DFT results

Formula & Symmetry & System & Method & Remark & Result \\
\hline
monoclinic zirconium oxide & P2$_{1}$/c & Ti incorporated on the Zr sublattice complexed with C incorporated on the O sublattice (TiZr–CO) & HSE06 & - & net spin moment (charge +4) 0 μB; net spin moment (charge +2) 0 μB; net spin moment (charge -2) 0 μB \\
fcc nickel & Fm-3m & B interstitial migration & r²SCAN & - & migration barrier (in all three dimensions) 1.47 eV \\
orthorhombic Ni$_{5}$Al$_{3}$(110) slab & Cmmm & top layer a half layer of NiAl, then Ni & r²SCAN & - & outer atoms move out from slab middle (Ni) -0.27 Å; outer atoms move out from slab middle (Al) -0.06 Å \\
Ti2Ge & P-62m & (10-10) surface, ending in Ti over Ge, Ti and Ti2Ge & r²SCAN & - & tensile surface stress averaged over directions 1.1 N/m \\
orthorhombic diiron boride(001) slab & Fddd & top layer 2 Fe, then Fe and, on the other side, top layer Fe, then 2 B & r²SCAN & - & mean surface energy 3.00 J/m²; mean tensile surface stress averaged over directions 2.2 N/m \\
B4 zinc(II) oxide & - & H interstitial complexed with Sn incorporated on the Zn sublattice (H$_{\mathrm{i}}$–Sn$_{\mathrm{Zn}}$) & HSE06 & Sn_Zn–H_i(+3) is lower with its parts further apart; shallow levels aren't counted & highest stable charge 3 e \\
tetragonal terbium oxychloride(001) slab & P4/nmm & top layer Cl, then Tb, from the bulk band edges & HSE06 & 4f levels left out & electron affinity 1.95 eV \\
monoclinic lanthanum orthoantimonate & P2$_{1}$/c & - & r²SCAN & - & calculated band gap 3.89 eV \\
rhombohedral indium gallium zinc oxide & R3m & Ag interstitial (Ag$_{\mathrm{i}}$) & r²SCAN with HSE06 band edges & - & zero phonon line (electron capture at charge +2) 2.11 eV; relaxation energy (electron capture at charge +2) 0.81 eV; mean phonon energy (electron capture at charge +2) 55 meV; lower bound on the Huang Rhys factor (electron capture at charge +2) 14.7; classical barrier to nonradiative capture (electron capture at charge +2) 0.52 eV; emission peak if radiative (electron capture at charge +2) 1.30 eV \\
SrMo2(PO4)3 & R-3c & - & r²SCAN & - & nearest neighbours (P–O) 1.52 Å; nearest neighbours (Mo–O) 2.03 Å; nearest neighbours (Sr–O) 2.56 Å \\
cubic V$_{3}$Fe(110) slab & Pm-3n & top layer a half layer of V, then V and Fe & r²SCAN & - & outer atoms move out from slab middle (V) -0.31 Å \\
rhombohedral potassium hexafluoroarsenate & R-3m & vacancy on the F sublattice (VF) & DD-RSH-CAM & - & transition level above valence band (+1/0) 8.10 eV; transition level below conduction band (+1/0) 5.12 eV; transition level above valence band (0/-1) 9.36 eV; transition level below conduction band (0/-1) 3.86 eV \\
FeSn2 & I4/mcm & (110) surface, ending in half a plane of Sn over Sn & r²SCAN & - & surface energy 0.85 J/m2 \\
tetragonal copper aluminum sulfide & P-4m2 & Al on the S site (AlS) & r²SCAN with HSE06 band edges & - & zero phonon line (electron capture at charge +1) 1.62 eV; relaxation energy (electron capture at charge +1) 0.25 eV; mean phonon energy (electron capture at charge +1) 33 meV; lower bound on the Huang Rhys factor (electron capture at charge +1) 7.4; classical barrier to nonradiative capture (electron capture at charge +1) 1.93 eV; emission peak if radiative (electron capture at charge +1) 1.38 eV \\
Ba$_{0.095}$Pb$_{0.905}$TiO$_{3}$ & P4mm & random solid solution & HSE06 & - & calculated band gap 3.13 eV \\
orthorhombic dicalcium ruthenate(001) slab & Pbca & top layer O, then Ca, from the bulk band edges & r²SCAN & - & ionization potential 2.65 eV \\